{"formula": "CrAl", "sg": "Pm-3m, No. 221", "xc": "DFT-r2SCAN", "remark": "not the ground state", "elastic constant C12 [GPa]": 85.02, "elastic constant C44 [GPa]": 139.9, "largest spin moment on one atom [μB]": 2.867, "Poisson's ratio (Hill average)": 0.184, "longitudinal speed of sound in a polycrystal [km/s]": 7.500, "transverse speed of sound in a polycrystal [km/s]": 4.668}
{"formula": "CoPtNi3Al5", "sg": "I4mm, No. 107", "case": "under biaxial strain of +3% in the (001) plane, other dimensions fixed", "xc": "DFT-r2SCAN", "calculated band gap [eV]": 0.00}